{"formula": "YScNi", "sg": "C2/m", "xc": "r²SCAN", "Y atomic magnetic moment μ(Y) [Bohr magnetons]": 0.06, "Sc atomic magnetic moment μ(Sc) [Bohr magnetons]": 0.05}
{"formula": "monoclinic Ca4YbO(BO3)3", "sg": "Cm", "xc": "r²SCAN", "Yb atomic magnetic moment μ(Yb) [Bohr magnetons]": 0.93}
{"formula": "trigonal CsLiPuBr6", "sg": "P-31c", "xc": "r2SCAN+rVV10", "Pu atomic magnetic moment μ(Pu) [Bohr magnetons]": 4.01, "Br atomic magnetic moment μ(Br) [Bohr magnetons]": -0.03}
{"formula": "monoclinic Co2PS3", "sg": "P21", "xc": "r²SCAN", "P atomic magnetic moment μ(P) [Bohr magnetons]": -0.04}
{"formula": "orthorhombic YTiFe10", "sg": "Pmmm", "xc": "r²SCAN", "Y atomic magnetic moment μ(Y) [Bohr magnetons]": -0.36, "Ti atomic magnetic moment μ(Ti) [Bohr magnetons]": -1.25}
{"formula": "orthorhombic RaPuO4", "sg": "Pbcm", "xc": "r2SCAN+U", "Pu atomic magnetic moment μ(Pu) [Bohr magnetons]": 1.89}
{"formula": "monoclinic Be2MnI8", "sg": "C2/m", "xc": "r2SCAN+U+rVV10", "Mn atomic magnetic moment μ(Mn) [Bohr magnetons]": 4.26}
{"formula": "monoclinic NiPtZn", "sg": "C2/m", "xc": "r²SCAN", "Pt atomic magnetic moment μ(Pt) [Bohr magnetons]": 0.11}
{"formula": "rhombohedral NaLi2PuCl6", "sg": "R3", "xc": "r²SCAN", "Pu atomic magnetic moment μ(Pu) [Bohr magnetons]": 4.71}
{"formula": "MnTi3(PO4)6", "sg": "R3", "xc": "r2SCAN+U", "Mn atomic magnetic moment μ(Mn) [Bohr magnetons]": 2.52}
{"formula": "monoclinic Cr2NbSe6", "sg": "C2/m", "xc": "r2SCAN+rVV10", "Cr atomic magnetic moment μ(Cr) [Bohr magnetons]": 2.73, "Nb atomic magnetic moment μ(Nb) [Bohr magnetons]": 0.15}
{"formula": "trigonal TlMgNpCl6", "sg": "P-31c", "xc": "r2SCAN+U", "Np atomic magnetic moment μ(Np) [Bohr magnetons]": 3.71}
{"formula": "cubic NbMnFeAl", "sg": "F-43m", "xc": "r²SCAN", "Nb atomic magnetic moment μ(Nb) [Bohr magnetons]": -0.68, "Mn atomic magnetic moment μ(Mn) [Bohr magnetons]": 3.42, "Fe atomic magnetic moment μ(Fe) [Bohr magnetons]": 2.65, "Al atomic magnetic moment μ(Al) [Bohr magnetons]": -0.05}
{"formula": "monoclinic Rb5EuMo4O16", "sg": "P2/m", "xc": "r²SCAN", "Eu atomic magnetic moment μ(Eu) [Bohr magnetons]": 5.96}
{"formula": "cubic Y12Co6Zn", "sg": "Im-3", "xc": "r²SCAN", "Y atomic magnetic moment μ(Y) [Bohr magnetons]": -0.13, "Co atomic magnetic moment μ(Co) [Bohr magnetons]": 1.01, "Zn atomic magnetic moment μ(Zn) [Bohr magnetons]": -0.04}
{"formula": "cubic ZrTiCo4", "sg": "F-43m", "xc": "r²SCAN", "Zr atomic magnetic moment μ(Zr) [Bohr magnetons]": -0.34, "Ti atomic magnetic moment μ(Ti) [Bohr magnetons]": -0.71, "Co atomic magnetic moment μ(Co) [Bohr magnetons]": 1.48}
{"formula": "orthorhombic In3VF6", "sg": "Pnnm", "xc": "r2SCAN+U", "V atomic magnetic moment μ(V) [Bohr magnetons]": 1.53}
{"formula": "Eu(OH)Cl", "sg": "P63mc", "xc": "r²SCAN", "Eu atomic magnetic moment μ(Eu) [Bohr magnetons]": 6.73}
{"formula": "rhombohedral VFeCo2", "sg": "R-3m", "xc": "r²SCAN", "Fe atomic magnetic moment μ(Fe) [Bohr magnetons]": 2.49, "Co atomic magnetic moment μ(Co) [Bohr magnetons]": 1.28}
{"formula": "tetragonal MnCoPd6", "sg": "P4/mmm", "xc": "r²SCAN", "Mn atomic magnetic moment μ(Mn) [Bohr magnetons]": 4.15, "Co atomic magnetic moment μ(Co) [Bohr magnetons]": 2.34}
{"formula": "rhombohedral Ba4LuMn3O12", "sg": "R-3m", "xc": "r2SCAN+U", "Lu atomic magnetic moment μ(Lu) [Bohr magnetons]": -0.05}
{"formula": "orthorhombic VMnNiPt", "sg": "Pmmm", "xc": "r²SCAN", "V atomic magnetic moment μ(V) [Bohr magnetons]": -1.84, "Mn atomic magnetic moment μ(Mn) [Bohr magnetons]": 3.44, "Ni atomic magnetic moment μ(Ni) [Bohr magnetons]": 0.40, "Pt atomic magnetic moment μ(Pt) [Bohr magnetons]": 0.12}
{"formula": "CrAg8", "sg": "I4/mmm", "xc": "r²SCAN", "Cr atomic magnetic moment μ(Cr) [Bohr magnetons]": 3.99}
{"formula": "monoclinic Tl3Pu2HfS6", "sg": "C2/m", "xc": "r2SCAN+rVV10", "Pu atomic magnetic moment μ(Pu) [Bohr magnetons]": 4.93, "Hf atomic magnetic moment μ(Hf) [Bohr magnetons]": 0.09}